First-principles data

At the harmonic transition-state theory on optB88-vdW//rev-vdW-DF2 level, the reaction Ir(EtCp)(chd)* + O* → Ir(EtCp)* + cyclo[CH(O)CHCH2CH2CHCH]* on Ir(100) (chd: 1,3-cyclohexadiene) (remark: the same calculation in rev-vdW-DF2 missed its lab check on barriers; the path may rise further; only an estimate, as no saddle converged) shows a log10 of the backward rate constant in s⁻¹ (300 °C, per site at unit coverages) of -32.4.
At the harmonic transition-state theory on r²SCAN+rVV10//rev-vdW-DF2 level, the reaction Ru(cymene)(chd)* → Ru(cyclo[CH2CHCHCHCHCH])(cymene)* + H* on Ru(0001) (chd: 1,3-cyclohexadiene, cymene: p-cymene) (remark: the same calculation in rev-vdW-DF2 missed its lab check on barriers; an adsorbate's ring lies on the surface, and has nearly left its metal) shows a log10 of the backward rate constant in s⁻¹ (300 °C, per site at unit coverages) of -20.2.
At the harmonic transition-state theory on rev-vdW-DF2 level, the reaction Rh(Cp)* → Rh(cyclo[CCHCHCHCH])* + H* on Rh(100) (remark: this method missed its lab check on barriers; an adsorbate's ring lies on the surface, and has nearly left its metal) shows a log10 of the backward rate constant in s⁻¹ (300 °C, per site at unit coverages) of 4.6.